{"formula": "gaseous Ga(acac)3", "case": "name: tris(acetylacetonato)gallium", "xc": "G0W0@ωB97X-D3(BJ)//ωB97X-D3(BJ)", "remark": "not checked against measurements", "binding energy of occupied level 20, counted from the highest, with levels of like energy grouped [eV]": 16.7, "binding energy of occupied level 21, counted from the highest, with levels of like energy grouped [eV]": 17.2, "binding energy of occupied level 22, counted from the highest, with levels of like energy grouped [eV]": 18.9, "binding energy of occupied level 23, counted from the highest, with levels of like energy grouped [eV]": 19.0, "binding energy of occupied level 24, counted from the highest, with levels of like energy grouped [eV]": 22.4, "binding energy of occupied level 25, counted from the highest, with levels of like energy grouped [eV]": 23.6}
{"formula": "OH-terminated bixbyite In2O3(111) with a bridging OH density of 3.4 nm⁻²", "case": "O atom (in C2H3O2; bonded to C, and to In of the surface; one of 2 alike) of the adsorbed product of the step OH* + AcOH → OAc* + H2O, θ = 0.56 nm⁻²", "xc": "r2SCAN ΔSCF on r2SCAN+rVV10 geometries", "remark": "the product may have lower forms", "O 1s binding energy (referenced to the vacuum level of the adsorbate-free surface, calibrated to one measured line) [eV]": 536.15, "O 1s BE shift from the substrate signal [eV]": 2.28, "initial-state part of BE(O 1s) − BE(substrate O 1s) [eV]": 0.87, "final-state (screening) contribution to the O 1s binding energy shift from the substrate line [eV]": 1.41}
{"formula": "diffusion of the pair of substitutional Cr and a vacancy on Ni sites along the Σ3 (111)[1-10] symmetric tilt grain boundary in CsCl-type NiAl", "xc": "GGA-PBEsol", "remark": "not checked against measurements", "defect formation energy at the boundary minus that of the same defect in bulk NiAl [eV]": -0.50}
{"formula": "α-cristobalite SiO2(101) with 4.9 single silanols per nm²", "case": "reaction La-O-H* + Zr(NMe2)4 → La-O-Zr(NMe2)3* + HNMe2 (next cycle's ligand exchange; following O-H* + LaCp3 → O-La(C5H5)2* + CpH and then O-La(C5H5)2* + H2O → O-La(C5H5)(OH)* + CpH and then O-La(C5H5)(OH)* + H2O → O-La(OH)2* + CpH; the grafted La is bonded to two O and two OH of the surface), 1.63 nm² cell", "xc": "r2SCAN+rVV10", "remark": "the starting surface has a lower form", "new Zr-O bond length in the product [Å]": 1.89}
{"formula": "adsorbed SiFI2 on ZrSi2(021) (axes c < a < b) with Si termination", "xc": "rev-vdW-DF2", "shortest Si_ads–Si_surf distance [Å]": 2.30, "closest I(ads)–Zr(surf) contact [Å]": 3.39, "F–Si bond distance in the adsorbate [Å]": 1.61, "maximum Si–I bond distance in the adsorbate [Å]": 2.54}
{"formula": "hydroxylated anatase TiO2(001) (4.7 terminal OH nm⁻²)", "case": "reaction O-H* + O-Ti(OMe)3* → (O)2Ti(OMe)2* + MeOH (later ligand exchange; following O-H* + Ti(OMe)4 → O-Ti(OMe)3* + MeOH; the grafted Ti is bonded to one O and one OH of the surface), 1.28 nm² supercell", "xc": "r2SCAN+rVV10", "remark": "not checked against measurements; may be largely strain", "reaction energy ΔE before by-product desorption, products adsorbed [eV]": 0.63}
{"formula": "AlAs8Ga7", "sg": "F-43m", "case": "substitutional Ni impurity at the Al site (Ni_Al), ordered alloy", "xc": "HSE", "remark": "spin-orbit coupling matters here, and is left out; less sure for a partly filled d or f shell; a charge may not be stable; this method missed its lab check", "(-1/-2) double acceptor level above the valence band [eV]": 1.31, "(-1/-2) double acceptor level below the conduction band [eV]": 0.18}
{"formula": "Ni3Si", "sg": "Pm-3m", "case": "interstitial Ar, another low site, Ar takes a site of Si and pushes that atom out, Ar next to 10 Ni and 2 Si, host Si displaced off the lattice sites, 0.53 Å from the nearest ideal Si site", "xc": "r²SCAN", "net Bader charge of argon [e]": -0.24, "V_Bader(Ar) [Å^3]": 12.8}
{"formula": "HfO4Si", "sg": "I41/amd", "case": "Si–H defect pair (Si_Hf–H_i), charge 0, spin 1/2, about C1 symmetry, nucleus: O with 2 Si at 1.66 to 1.70 Å and 1 Hf at 2.35 Å, 1.7 Å from the atom with the most spin", "xc": "DD-PBE0 on HSE06 geometries", "remark": "this charge is never the stable one", "isotropic part of the ¹⁷O hyperfine tensor [MHz]": -66.1, "anisotropic part b of the ¹⁷O hyperfine interaction (A∥ = a_iso + 2b) [MHz]": -7.80, "oxygen-17 quadrupole coupling constant (QCC) [MHz]": -4.98, "atomic spin population (Voronoi partitioning) [electrons]": 0.048}
{"formula": "polar orthorhombic HfO2", "sg": "Pca21", "case": "Al–Ti defect pair (Al_Hf–Ti_Hf), minimum-energy configuration at every charge state", "xc": "r²SCAN", "remark": "the pair may not be bound; not checked against measurements", "relaxation volume for q = -3, EF at the VBM [Å^3]": 3.0, "relaxation volume of the defect with charge -3, electron chemical potential at the CBM [Å^3]": -2.3}
{"formula": "free-standing wz-GaN(0001) (bulk space group P6_3mc, thickness of 7 cation layers)", "case": "2×2 periodicity with 3 × (OH⁻ on the positive-polarization face + H⁺ on the negative-polarization face), Y_Ga doping of 1 per 35 Å² cell in the middle layers", "xc": "r2SCAN+rVV10", "remark": "not checked against measurements; sensitive to the arrangement of H; its sign can depend on which middle layer the dopants took", "vacuum-level offset of the doped film minus that of the undoped film (positively polarized surface relative to negatively polarized surface) [eV]": -0.11}
{"formula": "Ag_1 on Ir(110)", "xc": "transition-state theory on r2SCAN+rVV10 with PBEsol's prefactor", "remark": "this method missed its lab check on barriers; the program warned about an electronic state; the slab's magnetism may be an artefact", "jump rate per path along the easiest diffusion direction at 25 °C [s⁻¹]": 32000, "jump rate per path along the easiest diffusion direction at 100 °C [s⁻¹]": 1.2e+06, "jump rate per path along the easiest diffusion direction at 250 °C [s⁻¹]": 7.4e+07, "jump rate per path along the easiest diffusion direction at 400 °C [s⁻¹]": 7.2e+08}
{"formula": "clean Ru(0001)", "case": "N atom (bonded to 2 C and Zr) of intact adsorbed Zr(NEtMe)4, θ = 0.63 nm⁻²", "xc": "r2SCAN ΔSCF on r2SCAN+rVV10 geometries", "remark": "not checked against measurements", "initial-state part of the N 1s shift (relative to N bonded to 2 C and Zr in gaseous Zr(NEtMe)4, after adding the adsorbate-free surface's work function) [eV]": 1.75}
{"formula": "rutile GeO2", "case": "substitutional Tc impurity at the Ge site (Tc_Ge), charge 0, spin 3/2, about D2h symmetry, nucleus: Ge with 6 O at 1.88 to 1.90 Å, 3.45 Å from the atom with the most spin, mean of 4 alike", "xc": "PBEsol on HSE06 geometries", "remark": "the isotropic part lacks core polarization", "isotropic ⁷³Ge hyperfine constant [MHz]": -2.89, "anisotropic ⁷³Ge hyperfine coupling constant b (A∥ = a + 2b) [MHz]": -0.14}
{"formula": "amorphous In-Ga-Zn oxide (In:Ga:Zn = 3:2:1)", "case": "In atom (with a share of the trapped electrons; neighbours O at 2.17, 2.19, 2.26, 2.29 and 2.35 Å; nearest metal In at 2.95 Å; 2.68 Å from the defect) at interstitial H (charge -1; as a hydroxyl; nearest metals Ga at 2.4 Å, Ga at 2.5 Å, Zn at 2.5 Å, In at 2.7 Å and In at 2.7 Å)", "xc": "r²SCAN", "remark": "not checked against measurements; a learned potential made the glass; it may ionize in a larger cell; metals trap two of the electrons, and in HSE06 such forms are almost never as stable as charge +1; without the cell's charged background, about 0.2 eV higher per unit of positive charge; with the core hole its sign may differ", "In 1s BE shift (initial state only) vs. mean In BE of the defect-free film [eV]": 0.33, "change in the atom's initial-state In 1s binding energy on introducing the defect [eV]": 0.62}
{"formula": "HfSi2", "sg": "Cmcm", "case": "(100) face, C49-type (c < a < b setting), 16.5 Å-thick slab, p(1×1) relaxation, cleavage splitting one atomic layer between both surfaces, terminations of 1 Hf + 1 Si and 1 Hf + 3 Si per cell, on the 1 Hf + 1 Si termination, Si at 0.68 Å depth below the topmost atom", "xc": "r²SCAN", "remark": "r2SCAN probably overstates the clean faces' magnetism", "vertical shift from the bulk lattice site (positive towards the vacuum) [Å]": 1.16, "lateral atomic relaxation from the bulk-truncated position [Å]": 2.30, "partial charge from Bader analysis [e]": -0.10, "nearest-neighbour Si-Si distance [Å]": 2.387, "site-resolved magnetic moment [μB]": 0.00}